Q: What does TASK give for interstitial H near the Al2O3/Al0.25Ga0.75N(0001) interface (1.4 Å into the amorphous Al2O3 from interface 1, the Ga face, (0001), of Al0.25Ga0.75N against Al2O3, bonded to 1 H at charge +1, bonded to 1 Al + 1 Ga at charge -1) (remark: one site in one model; the defect moves or rebonds away from this site; its depth differs with its charge; the same calculation in HSE06 missed its lab check)?
A: The thermodynamic charge transition level ε(+1/-1) referenced to the Al0.25Ga0.75N valence band maximum is 2.53 eV.

Q: What does HISS give for an N-Ga2Al dangling bond near the polar Al0.25Ga0.75N/Si3N4 interfaces (interface 2 (Si3N4 on N-polar Al0.25Ga0.75N(000-1)), 1.1 Å into the Al0.25Ga0.75N) (remark: one site in one model; the same calculation in HSE06 failed its lab check on Si and SiC)?
A: The thermodynamic charge transition level ε(0/-1) referenced to the Al0.25Ga0.75N valence band maximum is 1.98 eV.